HSE06 predicts that the (1 1 0) surface plane of TiGeO$_{4}$ (C2/m) (3.5 Å film) has a theoretical minimum direct band gap of 4.768 eV.
r2SCAN predicts that SrCaWO$_{5}$ (P1) has a mean atomic volume of 16.2 Å³ per atom.
PET-OMat-S (machine-learned potential) predicts that the (0 0 1) surface plane of PdNi$_{4}$S$_{8}$ (F$\bar{4}$3m) (14.2 Å film) has a specific surface energy of 0.34 J m-2.
MS-B86bl predicts that Pd substituting for Ca in CaCu2O3 (Pmmn) (1 in 8) has a density of electronic states g(E) within roughly 0.4 eV on either side of the Fermi level of 0.308 states/eV per atom.
r2SCAN-L predicts that the point defect Ge$_{\mathrm{Al}}$ (next to 6 Al, 4 Cu and 4 Rh) in RhCu$_{2}$Al$_{3}$ (P4/mmm) (1 in 12) (remark: doubtful: it includes the strain energy of another functional's geometry) has a substitution energy of 1.67 eV.
r2SCAN gives the (1 1 0) surface plane of rock-salt lead polonide (13.9 Å film) an EA of 4.01 eV.
HSE06 gives the (11$\bar{2}$0) surface plane of karelianite (divanadium trioxide) (7.2 Å film) a magnetic moment of 0.80 μ_B/atom.
PBEsol gives a (010) thin film of MoCr (about 11 Å thick ({110} on the underlying cubic axes), with Ti for the outermost Cr) a workfunction of 4.83 eV.
PBEsol predicts that FeCo$_{8}$Ni$_{3}$ (P$\bar{3}$1m) has a lowest optical phonon frequency at Γ (imaginary shown as negative) of 110.7 cm⁻¹.
PBEsol+D3(BJ) predicts that the (0 1 0) surface plane of sanguite (potassium trichloridocuprate(II)) (P2$_{1}$/c) (13.7 Å film) (remark: not the ground state; doubtful) has an EA of 5.08 eV.
r2SCAN predicts that BaGa$_{4}$O$_{7}$ (P6$_{3}$/m) has an incompressibility of 150 GPa.
r2SCAN gives the (1 0 0) surface plane of IrIn$_{3}$ (Pnma) (3.7 Å film) a density of electronic states g(E) within roughly 0.4 eV on either side of the Fermi level of 0.448 states/eV per atom.
PBEsol+D3(BJ) predicts that the (010) surface of KTlO (C2/m) (7.2 Å film) has a theoretical band gap of 1.49 eV.
LDA+U gives Zn substituting for Ag in AgBC4N4 (P-43m) (25% Zn) a total spin magnetic moment of the cell of 0.999 μB and a largest local magnetic moment (spin contribution) of 0.046 μB.
BLYP predicts that BaSr$_{2}$RuSb$_{2}$O$_{6}$ (P3m1) (remark: doubtful: it includes the strain energy of another functional's geometry) has an E$_{form}$ of -1.71 eV/atom.
r2SCAN+D3(BJ)-ATM predicts that the (100) surface of B3N2P (I-4m2) (5.5 Å film) has a theoretical band gap of 0.33 eV.
vdW-DF3-opt1 predicts that the point defect Si$_{\mathrm{Al}}$ in BaAl (R$\bar{3}$m) (1 in 14) (remark: doubtful: it includes the strain energy of another functional's geometry) has a substitution energy of -0.63 eV.
PBEsol predicts that the (1 0 1) surface plane of HgGa$_{2}$Po$_{4}$ (I$\bar{4}$2m) (5.5 Å film) has a specific surface energy of 0.36 J m-2.
r2SCAN predicts that the point defect Ta$_{\mathrm{Nb}}$ (site 2 of 2) in niobium hemicarbide (Pnma) (1 in 16) has a substitution energy of -0.10 eV.
optB86b-vdW predicts that the (0 0 1) surface plane of Sc$_{3}$SiSe (P2$_{1}$/m) (15.1 Å film) has a workfunction of 3.40 eV.
EAM (force field) predicts that Co$_{2}$Cu$_{5}$Al (R$\bar{3}$m) has an arithmetic mean of the Voigt and Reuss shear moduli of 36.17 GPa, a VRH Young's modulus of 96.79 GPa, an elastic constant C$_{11}$ of 166.7 GPa, an elastic constant C$_{12}$ of 73.69 GPa, an elastic constant C$_{13}$ of 53.10 GPa and an elastic constant C$_{33}$ of 204.2 GPa.
MS0 gives the neutral point defect Mg$_{\mathrm{Zn}}$ in Ba$_{3}$Mg$_{4}$Zn$_{4}$ (I$\bar{4}$2m) (33-atom cell, from the pure elements) (remark: doubtful: it includes the strain energy of another functional's geometry) a defect formation enthalpy ΔH$_{f}$ of 0.35 eV.
PBEsol gives the point defect Ge$_{\mathrm{Al}}$ in NbWAlC (P$\bar{3}$m1) (1 in 8) a substitution energy of 0.36 eV.
PBEsol gives the (1 0 0) surface plane of KFeAgF$_{6}$ (C2) (11.8 Å film) a specific surface energy of 0.30 J m-2.